Calculations on rhombohedral europium oxide fluoride with r2SCAN shifted to the HSE06 gap yield a refractive index at 589 nm (across c) of 1.88 and a refractive index at 589 nm (along c) of 1.90.